DFT results

gaseous Ir(Me-amd), name: (N,N'-dimethylacetamidinato)iridium; binary-encounter-Bethe (BEB) theory on Hartree-Fock orbitals with an ωB97M-V threshold (remark: not checked against measurements; Hartree-Fock's electronic state may differ from DFT's); maximum total electron ionization cross section σ_max 22.9 Å²; electron energy at the ionization cross section maximum 72 eV
polar Pca2₁ HfO₂ containing Ba on 3.12% of cation sites together with compensating O-site vacancies on 1.56% of O sites, (111) film, -2% biaxial strain, Hf₃₁BaO₆₃ SQS cell, homogeneous polarization switching via the tetragonal phase; r²SCAN (remark: the same calculation in r2SCAN+rVV10 missed its lab check; the tetragonal structure is no minimum here, so the path may pass by others; real films switch at far lower fields); intrinsic coercive field from max. dE/dP along the path, forward switching 28.6 MV/cm; ideal coercive field from the steepest point of the switching energy profile, backward 11.7 MV/cm
gaseous CF3CH2CF3, name: 1,1,1,3,3,3-hexafluoropropane; ωB97X-D3(BJ); partial charge per F atom (Hirshfeld) -0.08 e; Hirshfeld charge on each C atom that bears no H 0.21 e; total Hirshfeld charge of the CH₂ moiety 0.04 e
α-cristobalite SiO₂(101) with 4.9 single Si-OH groups per nm², etch step (*NH)3SiF + H(g) → (*NH)2SiF• + *NH2 (H• breaking the Si-N back bond, from the N side; NH in place of three of the site's O neighbours), surface area of 1.63 nm² per cell; HSE06-D3(BJ)//r²SCAN+rVV10 with a ωB97M-V cluster correction (remark: not checked against measurements); adsorption energy before reaction (negative if bound) 0.08 eV; ΔE from the separated reactants to the product 0.49 eV
amorphous In-Ga oxide (In:Ga = 2:1), In atom (with a share of the trapped electrons; neighbours O at 2.07, 2.13, 2.17 and 2.34 Å; nearest metal Ga at 2.88 Å; 1.51 Å from the defect) at an O vacancy (charge 0; the missing O was bonded to 2 In and 1 Ga; nearest metals In at 1.5 Å, In at 1.8 Å, Ga at 1.9 Å, Ga at 3.5 Å and In at 3.6 Å); HSE06 on r²SCAN geometries (remark: such values missed their lab check, which had only other elements; a learned potential made the glass; the sign means little, as η is near 1); indium-115 quadrupolar coupling C_Q -208 MHz; η_Q 0.89
Al₂Cu (#140), substrate-free layer, 1.84 nm thick, parallel to the (110) plane, 17-layer slab, Al-terminated on both sides, outermost Al–Al interlayer spacing 1.35 Å before relaxation, ordered F adlayer on the top surface at 4.9 atoms/nm², transport along [11̄1̄] at 300 K; RPBE on rescaled r²SCAN geometries (remark: not checked against measurements); conductance per unit width in the ballistic limit (Fermi energy shifted by -0.2 eV) 15.9 G₀/nm; conductance per unit width in the ballistic limit (Fermi energy shifted by -0.1 eV) 15.2 G₀/nm; conductance per unit width in the ballistic limit (Fermi energy shifted by +0.1 eV) 15.7 G₀/nm; conductance per unit width in the ballistic limit (Fermi energy shifted by +0.2 eV) 14.9 G₀/nm
clean Mo(110) surface, MoO2Cl2 adsorbed on a full inhibitor layer of HCOOH (bound by HCOOH → CHO2* + ½ H2; 7.2 per nm²), A = 1.54 nm² per cell; transition-state theory on r²SCAN+rVV10 (remark: not checked against measurements; the adsorbed precursor is ionized, so this holds only at about one per cell; with estimated vibrations); Arrhenius desorption activation energy of the intact molecule at 400 °C 0.61 eV; log10 of the frequency factor for molecular desorption in s⁻¹ at 400 °C 16.4; log10 of the first-order rate constant for molecular desorption in s⁻¹ at 250 °C 10.5; log10 of the first-order rate constant for molecular desorption in s⁻¹ at 400 °C 11.9; log10 of the first-order rate constant for molecular desorption in s⁻¹ at 550 °C 12.7
Si (#227), Ge substituting for Si at the interstitial-type Frank partial, Burgers vector 1/3⟨111⟩, line along ⟨110⟩, fault plane (111), core structure: 5/7 ring, with every atom fourfold, one defect per 15.4 Å of line; r²SCAN; d_NN(Ge), bulk, q = 0 2.39 angstrom; Lowdin charge of Ge, bulk defect in charge state 0 -0.08 e; defect-induced volume change upon relaxation in the bulk, charge 0 2.2 Å^3
single W adatom on Ru(0001) covered by one pseudomorphic Au layer; r²SCAN+rVV10 (remark: the adatom is metastable, as it's lower once it enters or rearranges the surface; functionals disagree on its spin; the added element's arrangement is assumed); energy change on exchange with a surface atom -4.223 eV
C (Fd-3m), interstitial Al, with the pure elements as reservoirs; rev-vdW-DF2 with HSE06 band edges (remark: a lower state may be missing; not converged with the cell's size; not checked against measurements); formation energy (E_F = E_g/2) 17.21 eV; stable charge state q at midgap E_F -1 e
Sb substituting for Cu at the Σ5 (210)[001] symmetric tilt grain boundary in fcc Cu, one Sb atom per 0.14 nm² of boundary, pulled along its normal at 0 K with the lateral lattice held, 30-site bicrystal 3.6 Å across at its narrowest with boundaries 12 Å apart, strain counted from the clean bicrystal's length, tension positive; RPBE (remark: not fully relaxed); normal traction at 20.25% strain 7.7 GPa; normal traction at 21% strain 7.6 GPa
splitting of surface-bound Ti(CH₃CH(CH₃)O)(NH) into Ti(NH) and CH₃CH(CH₃)O adsorbates on the nitrogen/titanium-terminated (100) face of TiN; harmonic transition-state theory on r²SCAN+rVV10//rev-vdW-DF2 (remark: the same calculation in rev-vdW-DF2 missed its lab check on barriers); log10 k_f(200 °C) in s⁻¹ -11.3; log10 k_f(300 °C) in s⁻¹ -7.1; log10 k_f(400 °C) in s⁻¹ -4.2; 300 °C reverse rate constant per site at unit coverages, log10(k/s⁻¹) 6.8
HfSi₂ (#63), glide by [101̄] on the (010) slip plane, glide-plane interlayer distance 1.55 Å, c the shortest and b the longest cell axis; PBEsol on r²SCAN geometries (remark: not checked against measurements); unstable stacking fault energy γ_usf with in-plane relaxation also allowed 1477 mJ/m²
gas-phase reaction ScF → Sc + F; PBE0-D3(BJ) (remark: a ground state's spin is unsure); reactant Sc-F distance to the leaving group 1.798 angstrom; total Wiberg-Mayer bond index to the leaving ligand 0.94; relaxed force constant of the bond that breaks 389 N/m; net Bader charge on the leaving group in the reactant -0.74 e; vertical bond dissociation energy, electronic energy only 598 kJ/mol
amorphous In-Ga-Zn oxide (In:Ga:Zn = 5:1:6), O atom (bonded to 2 In and 1 Zn at 1.95 to 2.14 Å), defect-free, quenched sample 2; HSE06 on r²SCAN geometries (remark: such values missed their lab check; a learned potential made the glass); oxygen-17 quadrupolar coupling C_Q 5.03 MHz
the gas-phase ion-pair formation e⁻ + Co(MeCp)(CO) → Co(MeCp)⁻ + CO⁺ + e⁻; r²SCAN-D4//ωB97X-D3(BJ) (remark: not checked against measurements); 0 K thermochemical threshold energy 15.52 eV